Computed values

HfTaW2Mo4 in #123; PET-MAD-S 1.6 (machine-learned potential); G_VRH 91.71 GPa; Hill-averaged Young's modulus 237.6 GPa; C11 313.1 GPa; C12 145.8 GPa; C13 122.8 GPa; C33 331.1 GPa
TaNbAg3 in Cmcm; GGA-PBEsol; G_VRH 38.37 GPa; Hill-averaged Young's modulus 106.6 GPa; Poisson's ratio from the Hill-averaged bulk and shear moduli 0.389; isotropic aggregate VP 4.226 km s⁻¹; transverse acoustic velocity vT in polycrystalline form 1.802 km s⁻¹; Debye temperature (elastic) 236.8 K
K3TaTe4 in I-43m; PET-OMat-S (machine-learned potential); G_VRH 2.77 GPa; Hill-averaged Young's modulus 7.63 GPa; C11 23.86 GPa; C12 3.89 GPa; C44 0.70 GPa; Poisson's ratio from the Hill-averaged bulk and shear moduli 0.379
YZrPt in #129; HSE; volume per atom 24.2 Å³/atom
BiNO2F6 in #65, pressure: 6 GPa; HSEsol; calculated lowest direct band-gap energy E_dir 5.248 eV
Be2C3 in #58, uniaxial [010] strain of +3.6%, laterally clamped; r²SCAN (remark: without LO-TO splitting); maximum zone-center phonon frequency (no LO-TO splitting) 1847 1/cm
Ca2Co3Au in #166; r²SCAN; volume per atom 17.1 Å³/atom
Cs2SrPb2Se4 in #12; LDA; effective mass of electrons 0.30 m₀
LaBiO2Se in P21/m; LDA; effective mass of electrons 0.83 m₀
CuAuIn2Te4 in I-4; PBEsol+U (remark: doubtful: it includes the strain energy of another functional's geometry); energy relative to the composition-weighted average of AuInTe2 and CuInTe2 in their I-42d forms 1.151 meV per atom
Hf2ZrSe5Te in #8; vdW-DF-cx; electronic density of states near the Fermi level (within about 0.4 eV) 0.168 states/eV per atom
TaCu3 in #123; TM; heat of formation 0.37 eV per atom
AuMgBi in #166; r²SCAN; heat of formation -0.31 eV per atom
La2InCu in #225, same cell size and shape as La2AgCu; BEEF-vdW; electronic density of states near the Fermi level (within about 0.2 eV) 1.116 states/eV per atom; avg. Fermi velocity vF 2.640 10⁵ m/s
HfMo3N4 in Pm-3m, on the lattice of HfTi3N4; LDA; electronic density of states near the Fermi level (within about 0.2 eV) 0.710 states/eV per atom
MgZn3Se3Te in #38; LDA; volume per atom 24.2 Å³/atom